Compound	Case	Functional	Remark	Result
amorphous InGaZnO₄ with a low mass density of 5.53 g cm⁻³	O atom (bonded to 2 In and 1 Ga; to 3 In and 1 Ga without the defect; 3.55 Å from the defect) at interstitial H (charge -1; as a hydroxyl; nearest metals Zn at 2.5 Å, Ga at 2.6 Å, In at 2.7 Å, Zn at 2.8 Å and Ga at 3.0 Å)	r²SCAN	such values missed their lab check; a learned potential made the glass; the structure isn't a minimum in HSE06; metals trap two of the electrons, and in HSE06 such forms are almost never as stable as charge +1; includes a lasting rearrangement of the glass	oxygen-17 quadrupolar coupling C_Q -3.11 MHz; EFG tensor asymmetry 0.89
gallium nitride (GaN)	substitutional cadmium on the gallium site paired with a nitrogen vacancy defect, spin magnetic moments of 0 and 1 μB in charge states +2 and +1, respectively	HSE	one charge is never the lowest (negative U); such energies were too low in their lab check	E_em for electron capture at q = +2 (vertical, if radiative) 1.61 eV; vertical hole photoionization energy of the defect in charge state +2 1.60 eV
the gas-phase dissociative electron attachment e⁻ + V(O)H2 → VH2 + O⁻	-	CCSD(T)//ωB97X-D3(BJ)	not checked against measurements; some of this molecule's thresholds have a large triples correction	thermochemical threshold at 0 K 5.27 eV
Si(nPr)(OMe)3 adsorbed on Mo(110), with half a layer of O in threefold hollows (2×1)	intact molecule, surface coverage 0.55 nm^-2	r²SCAN+rVV10	-	d_min(O_ads-Mo_surf) 2.42 Å; largest change in d(Si–O) from the free to the adsorbed molecule 0.049 Å; largest change in d(C–O) from the free to the adsorbed molecule 0.041 Å
SiH₃Cl* → SiH₂Cl* + H* on the Si-terminated Mo₅Si₃(110) surface	-	RPBE//rev-vdW-DF2	not checked against measurements	energy change of the surface reaction, each species adsorbed on its own -0.73 eV
α-cristobalite SiO2(101) with 4.9 single silanols per nm²	reaction O-SiMe3* + O3 → O-SiMe2(OOOMe)* (oxidant's insertion; following O-H* + SiMe3(NMe2) → O-SiMe3* + HNMe2; the grafted Si is bonded to one O of the surface), 1.63 nm² cell	rev-vdW-DF2//r²SCAN+rVV10	not checked against measurements; one determinant describes ozone poorly	energy barrier measured from the adsorbed state 1.03 eV; energy of the transition state above the separated reactants 0.76 eV; reverse barrier 3.59 eV; effective energy barrier (largest climb from any state to any later state on the path) 1.03 eV
gas-phase dissociative ionization e⁻ + HfCp2H2 → HfCp2H⁺ + H + 2 e⁻	-	r²SCAN-D4//ωB97X-D3(BJ)	not checked against measurements	thermochemical threshold at 0 K 8.83 eV
a-GaZnO (Ga:Zn = 1:2)	Zn atom (bonded to 4 O at 1.94 to 2.14 Å), pristine, quenched model 2	LAK on r²SCAN geometries	such values missed their lab check; a learned potential made the glass	⁶⁷Zn quadrupolar coupling constant C_Q 26.3 MHz